First-principles data

| compound | space group | case | measured | method | remark | result |
|---|---|---|---|---|---|---|
| SrMnPtAs2 | F222 | - | - | GGA-PBEsol | - | crystal density 8.187 g/cm^3; mean NN distance 2.646 Å; cell length a 5.821 Å; b-axis lattice constant 5.830 Å; lattice parameter c 11.65 Å; ⟨d_NN⟩ (Pt site, 4-fold coordination) 2.487 Å |
| CdS | P63mc | P63mc before relaxation | CdS (hexagonal, P63mc): density 4.82 g/cm³ (298 K) | GGA-PBEsol | - | crystal density 4.835 g/cm^3; mean NN distance 2.525 Å; cell length a 4.127 Å; lattice parameter c 13.46 Å; d_min(Cd–any atom) 2.524 Å |
| Ge6H16O4P2 | P-1 | - | - | rVV10 | - | crystal density 2.573 g/cm^3; mean NN distance 1.448 Å; cell length a 5.132 Å; b-axis lattice constant 7.080 Å; lattice parameter c 10.76 Å; ⟨d_NN⟩ (Ge site, 2-fold coordination) 1.545 Å |
| Au6TiZr2Hf3 | Cmm2 | - | - | r²SCAN | - | crystal density 14.10 g/cm^3; mean NN distance 2.819 Å; cell length a 4.927 Å; b-axis lattice constant 14.80 Å; lattice parameter c 6.291 Å; ⟨d_NN⟩ (Au site, 14-fold coordination) 3.100 Å |
| LuCl3 | P63/m | - | LuCl3 (C2/m): density 3.98 g/cm³ (given as specific gravity) | GGA-PBEsol | - | crystal density 4.925 g/cm^3; mean NN distance 2.640 Å; cell length a 7.755 Å; lattice parameter c 3.642 Å; ⟨d_NN⟩ (Lu site, 9-fold coordination) 2.822 Å |
| Ag2Al | Pnma | - | Ag2Al (Mg type (hP2), P63/mmc): density 8.12 g/cm³ | r²SCAN | - | crystal density 8.171 g/cm^3; mean NN distance 2.776 Å; cell length a 5.678 Å; b-axis lattice constant 4.090 Å; lattice parameter c 8.496 Å; ⟨d_NN⟩ (Ag site, 13-fold coordination) 2.932 Å |
| InAl4N2As3 | R3m | - | - | r²SCAN | - | crystal density 4.261 g/cm^3; mean NN distance 2.144 Å; cell length a 3.739 Å; lattice parameter c 45.92 Å; ⟨d_NN⟩ (As site, 4-fold coordination) 2.399 Å |
| Zn2MgSSe2 | P3m1 | - | - | r²SCAN | - | crystal density 5.182 g/cm^3; mean NN distance 2.610 Å; cell length a 3.737 Å; lattice parameter c 9.142 Å; ⟨d_NN⟩ (Zn site, 6-fold coordination) 2.632 Å |
| AlSiGe2C3N | Pm | - | - | HSE | - | crystal density 4.651 g/cm^3; mean NN distance 1.905 Å; cell length a 5.174 Å; b-axis lattice constant 3.161 Å; lattice parameter c 5.465 Å; interaxial angle β in the conventional cell 90.08 ° |
| LiIr4Ca2Si3 | P-4m2 | - | - | r²SCAN | - | crystal density 9.435 g/cm^3; mean NN distance 2.530 Å; cell length a 4.092 Å; lattice parameter c 9.880 Å; ⟨d_NN⟩ (Li site, 4-fold coordination) 2.440 Å |
| BeCd5S5Te | P3m1 | - | - | GGA-PBEsol | - | crystal density 4.859 g/cm^3; mean NN distance 2.443 Å; cell length a 4.077 Å; lattice parameter c 20.40 Å; ⟨d_NN⟩ (Be site, 4-fold coordination) 2.329 Å |
| MgHg7Te8 | I-42m | - | - | r²SCAN | - | crystal density 7.192 g/cm^3; mean NN distance 2.831 Å; cell length a 6.565 Å; lattice parameter c 26.24 Å; ⟨d_NN⟩ (Hg site, 4-fold coordination) 2.848 Å |
| Ru6Cd5P | Immm | - | - | r²SCAN | - | crystal density 10.35 g/cm^3; mean NN distance 2.539 Å; cell length a 4.407 Å; b-axis lattice constant 6.625 Å; lattice parameter c 13.19 Å; ⟨d_NN⟩ (Cd site, 14-fold coordination) 2.990 Å |
| Bi2Zn2Mg | P-3m1 | - | - | GGA-PBEsol | - | crystal density 7.641 g/cm^3; mean NN distance 2.856 Å; cell length a 4.404 Å; lattice parameter c 7.414 Å; ⟨d_NN⟩ (Mg site, 6-fold coordination) 3.063 Å |
| Y4SeS4 | C2/m | - | - | r²SCAN | - | crystal density 4.264 g/cm^3; mean NN distance 2.722 Å; cell length a 13.20 Å; b-axis lattice constant 3.946 Å; lattice parameter c 9.763 Å; interaxial angle β in the conventional cell 120.4 ° |
| Co2PtNi9 | P4/mmm | - | - | GGA-PBEsol | - | crystal density 10.75 g/cm^3; mean NN distance 2.442 Å; cell length a 3.518 Å; lattice parameter c 10.50 Å; ⟨d_NN⟩ (Co site, 12-fold coordination) 2.458 Å |
| C6H9N3S2 | P21 | - | - | rVV10 | - | crystal density 1.348 g/cm^3; mean NN distance 1.186 Å; cell length a 6.057 Å; lattice parameter c 10.29 Å; interaxial angle β in the conventional cell 92.37 °; average distance from the S site to the atoms in its nearest-neighbour shell 1.689 Å |
| chalcopyrite TlCuTe2 | - | - | - | r²SCAN | - | crystal density 6.907 g/cm^3; mean NN distance 2.660 Å; cell length a 6.305 Å; lattice parameter c 12.65 Å; ⟨d_NN⟩ (Tl site, 4-fold coordination) 2.912 Å |
| LaYNa2O4 | P2/m | - | - | GGA-PBEsol | - | crystal density 4.744 g/cm^3; mean NN distance 2.372 Å; cell length a 5.890 Å; b-axis lattice constant 3.507 Å; lattice parameter c 6.106 Å; interaxial angle β in the conventional cell 110.4 ° |
| CoMn3 | P4/nmm | - | - | GGA-PBEsol | doubtful | crystal density 9.037 g/cm^3; mean NN distance 2.417 Å; cell length a 2.437 Å; lattice parameter c 13.85 Å; ⟨d_NN⟩ (Mn site, 12-fold coordination) 2.443 Å |
| Cu3Nb | I4/mmm | - | - | r²SCAN | - | crystal density 8.963 g/cm^3; mean NN distance 2.574 Å; cell length a 4.204 Å; lattice parameter c 5.945 Å; ⟨d_NN⟩ (Cu site, 12-fold coordination) 2.707 Å |
| Sn2Cd2Sb3P | C2 | - | - | GGA-PBEsol | - | crystal density 5.630 g/cm^3; mean NN distance 2.642 Å; cell length a 13.96 Å; b-axis lattice constant 6.385 Å; lattice parameter c 6.321 Å; interaxial angle β in the conventional cell 116.0 ° |
| Zn2Os2LaC | P4/mmm | - | - | r²SCAN | - | crystal density 11.51 g/cm^3; mean NN distance 2.324 Å; cell length a 4.106 Å; lattice parameter c 5.668 Å; ⟨d_NN⟩ (Os site, 2-fold coordination) 2.053 Å |
| Sn2GeSiO8 | I-4 | - | - | r²SCAN | - | crystal density 6.401 g/cm^3; mean NN distance 1.778 Å; cell length a 4.746 Å; lattice parameter c 10.74 Å |
| Ni2Pd2Ti3P4 | Pm | - | - | r²SCAN | - | crystal density 6.337 g/cm^3; mean NN distance 2.324 Å; cell length a 6.189 Å; b-axis lattice constant 3.622 Å; lattice parameter c 6.986 Å; interaxial angle β in the conventional cell 90.23 ° |
| InAuSe2 | I-42d | - | - | GGA-PBEsol | - | crystal density 7.193 g/cm^3; mean NN distance 2.589 Å; cell length a 6.010 Å; lattice parameter c 12.01 Å; ⟨d_NN⟩ (Au site, 4-fold coordination) 2.576 Å |
| Fe6GaSn | P-6m2 | - | - | r²SCAN | - | crystal density 8.226 g/cm^3; mean NN distance 2.531 Å; cell length a 5.335 Å; lattice parameter c 4.287 Å; ⟨d_NN⟩ (Sn site, 12-fold coordination) 2.694 Å |
| GaMnTa | I4mm | - | - | GGA-PBEsol | - | crystal density 12.03 g/cm^3; mean NN distance 2.574 Å; cell length a 3.087 Å; ⟨d_NN⟩ (Ta site, 14-fold coordination) 2.820 Å |
| CrMoP2 | P-6m2 | P-6m2 order with 19% unlike pairs | - | r²SCAN | - | crystal density 6.532 g/cm^3; mean NN distance 2.363 Å; cell length a 3.166 Å; lattice parameter c 24.59 Å |
| Ca2Li2STeF2 | P4mm | - | - | r2SCAN+rVV10 | - | crystal density 3.455 g/cm^3; mean NN distance 2.426 Å; cell length a 3.969 Å; lattice parameter c 8.898 Å; ⟨d_NN⟩ (Ca site, 4-fold coordination) 2.350 Å |
| ScHf2Mg2 | I4/mmm | - | - | r²SCAN | - | crystal density 6.741 g/cm^3; mean NN distance 3.135 Å; cell length a 3.156 Å; lattice parameter c 22.28 Å; ⟨d_NN⟩ (Sc site, 12-fold coordination) 3.173 Å |
| Pd3IrGe2Si2 | P4mm | - | - | GGA-PBEsol | - | crystal density 10.18 g/cm^3; mean NN distance 2.476 Å; cell length a 3.380 Å; lattice parameter c 10.18 Å; ⟨d_NN⟩ (Ir site, 10-fold coordination) 2.687 Å |